compound & case & functional & remark & Al-F bond distance [Å] & smallest bonded Al–O distance [Å] & longest Al-O bond distance [Å] & interatomic distance of the Al-F bond (substrate to adsorbate) [Å] \\
\hline
non-crystalline Al$_{2}$O$_{3}$ carrying 7.2 fluorine atoms per nm² of surface & surface Al atom (bonded to F and 4 O, and to F of the adsorbate; 1.6 Å below the adsorbate-free surface's top heavy atom) beside intact adsorbed ClF3, 0.90 nm⁻² coverage & r2SCAN+rVV10 & one small patch, and a learned potential made the glass; the surface is metastable, as it has a lower form; partly dissociated, with a bond stretched by over 18%; a bond of the surface opens & 1.81 & 1.85 & 2.26 & 1.78 \\